Computed values

r2SCAN+U gives Bi1 Fe1 Mn1 O6 Sr1 [R3] a principal component of the electric field gradient at the iron site of 1.69 ×10²¹ V/m² and a quadrupole asymmetry parameter for iron of 0.00.

r2SCAN+rVV10 predicts that Cl8 In6 Pb1 [R-3] has a principal component of the electric field gradient at the lead site of 2.18 ×10²¹ V/m², a quadrupole asymmetry parameter for lead of 0.00, a principal component of the electric field gradient at the indium site of -6.11 ×10²¹ V/m², a quadrupole asymmetry parameter for indium of 0.77, an unsigned quadrupole coupling constant (QCC) of In of 114 MHz and a highest NQR transition frequency for In of 18.1 MHz.

r2SCAN+U predicts that Cs2Cu3CoF10 [P-1] has a principal component of the electric field gradient at the cesium site of -5.86 ×10²¹ V/m², a quadrupole asymmetry parameter for cesium of 0.29, an unsigned quadrupole coupling constant (QCC) of Cs of 0.486 MHz, a highest NQR transition frequency for Cs of 0.103 MHz, a principal component of the electric field gradient at the cobalt site of 9.46 ×10²¹ V/m² and a quadrupole asymmetry parameter for cobalt of 0.24.

r2SCAN+U gives Ag2 Ni1 O4 P1 [Pmn2_1] a principal component of the electric field gradient at the phosphorus site of -0.64 ×10²¹ V/m² and a quadrupole asymmetry parameter for phosphorus of 0.77.

DFT (r2SCAN) gives Ag3 Pd6 Ta1 [P2_1/m] a principal component of the electric field gradient at the tantalum site of 4.07 ×10²¹ V/m², a quadrupole asymmetry parameter for tantalum of 0.15, an unsigned quadrupole coupling constant (QCC) of Ta of 312 MHz and a highest NQR transition frequency for Ta of 66.6 MHz.

r2SCAN+U predicts that Al1 O6 Sb1 V1 [P4_2nm] has a principal component of the electric field gradient at the aluminum site of 0.66 ×10²¹ V/m², a quadrupole asymmetry parameter for aluminum of 0.34, an unsigned quadrupole coupling constant (QCC) of Al of 2.34 MHz, a highest NQR transition frequency for Al of 0.687 MHz, a principal component of the electric field gradient at the vanadium site of 9.02 ×10²¹ V/m² and a quadrupole asymmetry parameter for vanadium of 0.21.

r2SCAN+rVV10 predicts that S2 Sb3 Te2 [C2/m] has a principal component of the electric field gradient at the tellurium site of -9.26 ×10²¹ V/m², a quadrupole asymmetry parameter for tellurium of 0.04, a principal component of the electric field gradient at the sulfur site of -6.73 ×10²¹ V/m², a quadrupole asymmetry parameter for sulfur of 0.12, an unsigned quadrupole coupling constant (QCC) of S of 11.3 MHz and a highest NQR transition frequency for S of 5.66 MHz.

DFT (r2SCAN) predicts that Ca2NiCu2 [Immm] has a principal component of the electric field gradient at the calcium site of -2.17 ×10²¹ V/m², a quadrupole asymmetry parameter for calcium of 0.39, an unsigned quadrupole coupling constant (QCC) of Ca of 2.14 MHz, a highest NQR transition frequency for Ca of 0.452 MHz, a principal component of the electric field gradient at the nickel site of -2.29 ×10²¹ V/m² and a quadrupole asymmetry parameter for nickel of 0.16.

r2SCAN+U predicts that Fe2 O24 P6 Ti3 W1 [P1] has a principal component of the electric field gradient at the tungsten site of 4.82 ×10²¹ V/m² and a quadrupole asymmetry parameter for tungsten of 0.64.

DFT (r2SCAN) predicts that Mg8Au2Ga [C2/m] has a principal component of the electric field gradient at the gallium site of -3.64 ×10²¹ V/m², a quadrupole asymmetry parameter for gallium of 0.52, an unsigned quadrupole coupling constant (QCC) of Ga of 15.1 MHz and a highest NQR transition frequency for Ga of 7.87 MHz.

DFT (r2SCAN) gives Ca1 Ga1 Rh2 Si1 [I4mm] a principal component of the electric field gradient at the calcium site of -2.76 ×10²¹ V/m², a quadrupole asymmetry parameter for calcium of 0.00, an unsigned quadrupole coupling constant (QCC) of Ca of 2.73 MHz, a highest NQR transition frequency for Ca of 0.584 MHz, a principal component of the electric field gradient at the rhodium site of 3.39 ×10²¹ V/m² and a quadrupole asymmetry parameter for rhodium of 0.05.

DFT (r2SCAN) gives Mn5 Rh1 [Cmmm] a principal component of the electric field gradient at the rhodium site of -2.43 ×10²¹ V/m² and a quadrupole asymmetry parameter for rhodium of 0.33.

DFT (r2SCAN) gives Ag6 La5 Sc1 [Immm] a principal component of the electric field gradient at the scandium site of 0.76 ×10²¹ V/m², a quadrupole asymmetry parameter for scandium of 0.56, an unsigned quadrupole coupling constant (QCC) of Sc of 4.06 MHz and a highest NQR transition frequency for Sc of 0.841 MHz.

DFT (r2SCAN) predicts that HfZrNi2Cu2In2 [P-4m2] has a principal component of the electric field gradient at the hafnium site of 1.28 ×10²¹ V/m², a quadrupole asymmetry parameter for hafnium of 0.00, an unsigned quadrupole coupling constant (QCC) of Hf of 105 MHz, a highest NQR transition frequency for Hf of 22.4 MHz, a principal component of the electric field gradient at the zirconium site of -0.35 ×10²¹ V/m² and a quadrupole asymmetry parameter for zirconium of 0.00.

DFT (r2SCAN) gives As1 Ni1 Ta4 [I422] a principal component of the electric field gradient at the tantalum site of -19.3 ×10²¹ V/m², a quadrupole asymmetry parameter for tantalum of 1, an unsigned quadrupole coupling constant (QCC) of Ta of 1482 MHz, a highest NQR transition frequency for Ta of 284 MHz, a principal component of the electric field gradient at the nickel site of 4.64 ×10²¹ V/m² and a quadrupole asymmetry parameter for nickel of 0.00.

r2SCAN+rVV10 predicts that Ge1 K1 La1 Se4 [P2_1] has a principal component of the electric field gradient at the potassium site of 0.86 ×10²¹ V/m², a quadrupole asymmetry parameter for potassium of 0.30, an unsigned quadrupole coupling constant (QCC) of K of 1.25 MHz, a highest NQR transition frequency for K of 0.635 MHz, a principal component of the electric field gradient at the lanthanum site of -6.79 ×10²¹ V/m² and a quadrupole asymmetry parameter for lanthanum of 0.46.